{"compound": "gaseous CoF4", "system": "name: cobalt tetrafluoride", "method": "binary-encounter-Bethe (BEB) theory on G0W0 levels//ωB97X-D3(BJ)", "remark": "not checked against measurements", "total electron impact ionisation cross-section at 15 eV [Å²]": 0.00774, "total electron impact ionisation cross-section at 20 eV [Å²]": 0.986, "total electron impact ionisation cross-section at 30 eV [Å²]": 3.30, "total electron impact ionisation cross-section at 50 eV [Å²]": 5.91, "total electron impact ionisation cross-section at 70 eV [Å²]": 7.10, "total electron impact ionisation cross-section at 100 eV [Å²]": 7.77}
{"compound": "reaction MoO2(acac)2* → MoO2(CH3C(O)CC(CH3)O)(acac)* + H* on Mo(110) precovered with 24.0 B per nm²", "system": "1.75 nm² cell, acac: acetylacetonate", "method": "rev-vdW-DF2", "remark": "this method missed its lab check on clean surfaces' barriers; the barrier may be too high, as the path starts above the reactants' lowest state; the search may have missed a lower arrangement of the layer", "apparent activation barrier, referenced to the gas-phase reactant [eV]": -1.18}
{"compound": "the aqueous cleavage of the Si-Ge bond of Si(OH)3-Ge(GeH3)3 (a cluster model of SiGe) by HF2⁻", "system": "3 further explicit waters, etchant at 1 mol/L, associative path", "method": "LC-ωPBE-D3(BJ)/SMD//B3LYP-D4", "remark": "this method missed its lab check", "ΔG(separated reactants → product complex) at 25 °C [kJ/mol]": -74.5}
{"compound": "Si dangling bond (three O back bonds) near the SiO2/Si(001) interface (model 4)", "system": "3.3 Å into the amorphous SiO2 from interface 1, total charge 0, reaction: Si• + H2O → Si-OH + H", "method": "r2SCAN+rVV10 + transition-state theory with a kT/h prefactor", "remark": "one path at one site in one model; the bonds that change differ from those named; a higher saddle may be missing; only one step of a longer route, starting from an intermediate; not checked against measurements", "log10 k_−1 (k_−1 in s⁻¹, reverse step, ZPE-corrected) at 125 °C": 5.3, "log10 k_−1 (k_−1 in s⁻¹, reverse step, ZPE-corrected) at 400 °C": 8.6}
{"compound": "Ga2O3 with an amorphous structure", "system": "O atom (bonded to 3 Ga; 2.60 Å from the defect) at interstitial H (charge -1; as a hydroxyl; nearest metals Ga at 2.5 Å, Ga at 2.5 Å, Ga at 2.7 Å, Ga at 2.9 Å and Ga at 3.1 Å)", "method": "r2SCAN meta-GGA", "remark": "such values missed their lab check; a learned potential made the glass; metals trap two of the electrons", "¹⁷O QCC (C_Q) [MHz]": 5.46, "quadrupolar asymmetry": 0.18}
{"compound": "antipolar orthorhombic Pbca HfO2 with cation fractions of 3.12% strontium and 6.25% niobium", "system": "no applied stress, one SQS realization with cell contents Hf29Nb2SrO64", "method": "HSE06 on r2SCAN+rVV10 geometries", "remark": "not checked against measurements", "total energy relative to the ferroelectric orthorhombic phase (Pca21) [meV per formula unit]": -13.5}
{"compound": "tetragonal (P42/nmc) Hf0.5Zr0.5O2 with Mg on 3.12% of the cation sites, compensating vacancies on 1.56% of the O sites and uncompensated vacancies on 1.56% of the O sites", "system": "stress-free, one quasi-random Zr16Hf15MgO62 cell", "method": "r2SCAN+rVV10", "remark": "the atoms moved further after the cell was relaxed, which leaves some stress", "effective coordination number around O": 3.3, "mean bond length at O sites [angstrom]": 2.139}
{"compound": "perovskite SrZrO3 with 2 interstitial H and 1 Sr vacancy in 8 formula units", "system": "lowest arrangement found, stress-free, space group Pm, pseudocubic axes a ≤ b ≤ c", "method": "DFT-LDA", "remark": "the same calculation in r2SCAN+rVV10 missed its lab check; the cell is polar, so this may be a frozen ferroelectric's response", "soft-mode frequency along the a axis [1/cm]": 86, "soft-mode frequency (E ∥ b) [1/cm]": 220, "polar soft-mode frequency ωSM along c [1/cm]": 76, "a-axis soft-mode contribution normalized to the a-axis ionic dielectric constant": 0.16, "Δε_soft/ε_ion along b": 0.13, "soft-mode fraction of the ionic dielectric constant along c": 0.10}
{"compound": "adsorbed SiH4 → adsorbed SiH3 + adsorbed H on Ru(0001) bearing 3.1 Me-amd ligands per nm²", "system": "1.59 nm² cell, Me-amd: N,N'-dimethylacetamidinate", "method": "r2SCAN+rVV10//rev-vdW-DF2", "remark": "the same calculation in rev-vdW-DF2 missed its lab check on clean surfaces' barriers; an adsorbed state may be short-lived; it may split as it lands", "ETS − EIS, with the adsorbed reactant as initial state [eV]": 0.01}
{"compound": "a single Fe adatom at a B step (with a triangular microfacet) of Au(111)", "method": "RPBE", "step attachment energy at the ascending step edge, relative to the terrace (negative if bound to the step) [eV]": -0.704}
{"compound": "gas-phase ligand exchange via proton transfer GaF3 + CH3C(O)OH → Ga(CH3C(O)O)F2 + HF", "method": "transition-state theory with Eckart tunneling on PW6B95-D3(BJ)//ωB97X-D3(BJ)", "remark": "the same calculation in ωB97M-V missed its lab check on rates; in ωB97M-V at 300 °C it's limited by collisions, so only an upper bound; overstated, as the saddle lies below the reactants", "log10(k∞/cm³ molecule⁻¹ s⁻¹) at 100 °C": -9.5, "log10(k∞/cm³ molecule⁻¹ s⁻¹) at 200 °C": -9.4, "log10(k∞/cm³ molecule⁻¹ s⁻¹) at 300 °C": -9.4, "log10(k∞/cm³ molecule⁻¹ s⁻¹) at 400 °C": -9.5}
{"compound": "non-crystalline In-Zn oxide of metal composition In:Zn = 1:1", "system": "Zn atom (bonded to 4 O; 3.32 Å from the defect) at interstitial H (charge -1; as H on metal; nearest metals Zn at 1.7 Å, In at 1.9 Å, Zn at 2.9 Å, Zn at 3.3 Å and Zn at 3.4 Å)", "method": "HSE06 on r2SCAN geometries", "remark": "such values missed their lab check; a learned potential made the glass; usually not the lowest form at this charge; includes a lasting rearrangement of the glass", "C_Q (e²qQ/h) of ⁶⁷Zn [MHz]": -18.5}
{"compound": "t-Hf0.5Zr0.5O2:Ba (P42/nmc) with 6.25% Ba on the cation sublattice and 3.12% charge-compensating V_O on the O sublattice", "system": "in-plane lattice fixed to the polar phase's (001) plane at 0% biaxial strain, most stable orientation of this phase, one Hf15Zr15Ba2O62 special quasirandom structure", "method": "r2SCAN+rVV10", "remark": "not checked against measurements; the tetragonal cell is distorted, and is tetragonal only on average", "min(apc, bpc, cpc) [angstrom]": 5.035, "intermediate pseudo-cubic cell parameter [angstrom]": 5.123, "largest pseudocubic lattice parameter [angstrom]": 5.297}
{"compound": "non-crystalline In-Zn oxide of metal composition In:Zn = 1:2", "system": "Zn atom (bonded to 5 O at 2.00 to 2.22 Å), defect-free, melt-quenched sample 7", "method": "HSE06 on r2SCAN geometries", "remark": "such values missed their lab check; a learned potential made the glass", "C_Q (e²qQ/h) of ⁶⁷Zn [MHz]": 10.5}
{"compound": "reaction Al(N(CH3)2)(EtCp)* → Al(N(CH3)2)* + (EtCp)* on Al-terminated Ni2Al3(10-11)", "method": "optB88-vdW//rev-vdW-DF2", "remark": "this method puts whole depositions too far uphill", "energy of reaction with all species adsorbed separately [eV]": -0.28}
{"compound": "In2O3 with an amorphous structure", "system": "In atom (bonded to 5 O and 1 H; to 6 O without the defect; 2.04 Å from the defect) at interstitial H (charge -1; as H on metal; nearest metals In at 1.9 Å, In at 2.0 Å, In at 2.8 Å, In at 3.0 Å and In at 3.3 Å)", "method": "r2SCAN meta-GGA", "remark": "such values missed their lab check, which had only other elements; a learned potential made the glass; usually not the lowest form at this charge", "¹¹⁵In C_Q [MHz]": -212, "quadrupolar asymmetry": 0.83}
{"compound": "Mg atom inserted into amorphous Y2O3", "system": "net charge +2, Fermi energy at midgap, cell average over ground-state sites", "method": "HSE06 on r2SCAN geometries", "remark": "not checked against measurements; a learned potential made the glass", "E_sol vs. isolated Mg atom [eV]": -4.68}
{"compound": "added tungsten atom in amorphous SiOₓ at x = 1.5", "system": "net charge +2, Fermi energy at midgap, cell average over ground-state sites", "method": "r2SCAN+rVV10 on r2SCAN geometries", "remark": "not checked against measurements; the glass is a bond-switching model; the glass settled further in some cells", "solution energy referenced to bulk W [eV]": 6.88, "E_sol vs. isolated W atom [eV]": -1.47}
{"compound": "single Zn adatom at an A step (with a square microfacet) of Ir(111)", "method": "DFT (PBEsol)", "remark": "the same calculation in r2SCAN+rVV10 missed its lab check on barriers", "Ed on the upper terrace (hop mechanism) [eV]": 0.129, "barrier to adatom hopping along the ascending step edge, on the lower terrace side [eV]": 0.632, "Ea for step descent by hopping (initial state at the upper step edge) [eV]": 0.067, "EES (hopping), descent saddle relative to terrace saddle [eV]": -0.088}
{"compound": "L21 Ni2HfAl", "method": "RPBE + Boltzmann transport", "remark": "the same calculation in r2SCAN missed its lab check", "intrinsic (phonon-limited) resistivity ρ at 295 K [micro-ohm cm]": 36.2, "intrinsic (phonon-limited) resistivity ρ at 373 K [micro-ohm cm]": 46.1}
{"compound": "reaction Co(iPr-amd)2* → Co(CH3CH(CH3)NC(CH3)NC(CH3)CH3)(iPr-amd)* + H* on Co/Si-terminated CoSi(100) precovered with 3.8 I per nm²", "system": "1.56 nm² cell, iPr-amd: N,N'-diisopropylacetamidinate", "method": "optB88-vdW//rev-vdW-DF2", "remark": "the same calculation in rev-vdW-DF2 missed its lab check on clean surfaces' barriers; the program warned about an electronic state; the search may have missed a lower arrangement of the layer; any barrier to entering the layer is left out", "apparent activation barrier, referenced to the gas-phase reactant [eV]": -1.60}
{"compound": "Cl-terminated Si0.5Ge0.5(100)-(2×1) surface with one Cl per dimer atom", "system": "etch step Cl(g) → Cl (on the site's own Ge), with none of the surface's bonds parted, though Ge-Ge is stretched to 3.0 Å (the first reaction of Cl• near the Ge-Si dimer bond of (*Ge)2(*SiCl)GeCl), site Ge initially bonded to Cl (2.16 Å), Ge (2.44 Å), Ge (2.45 Å) and Si (2.47 Å), 1.22 nm² cell", "method": "r2SCAN+rVV10", "remark": "a structure isn't fully relaxed; its electronic state is in doubt; one random arrangement of the alloy; without the halogen atom's spin-orbit coupling", "zero-point energy correction to the reaction energy, from separated reactants to product [eV]": 0.02}
{"compound": "IrO2", "space_group": "P42/mnm", "system": "rhenium diffusing by the vacancy mechanism, substitutional on the Ir site, paired with an Ir vacancy, chemical potentials limited by the elemental phases or spontaneous vacancy formation, competing compounds neglected", "method": "PBEsol on r2SCAN geometries", "remark": "the same calculation in r2SCAN missed its lab check; a lower path may be missing; diffusion in real samples may be far faster", "Ea for diffusion, equilibrium cv, Ir-rich [eV]": 6.90, "Ea for diffusion, equilibrium cv, O-rich [eV]": 4.25}
{"compound": "amorphous-phase InGaZnO4", "system": "reaction Zn-O + H2 → Zn-H + H-O of one molecule with one Zn-O bond, lowest among the bonds of this kind examined", "method": "rev-vdW-DF2 on r2SCAN+rVV10 geometries", "remark": "the same calculation in r2SCAN+rVV10 missed its lab check on reaction energies; a learned potential made the glass; the search is unsure in glasses with a metal; reducing the cations instead may be far more favourable; includes a lasting rearrangement of the glass", "energy of reaction from the separated gas molecule and glass, negative when energetically favored [eV]": -0.25}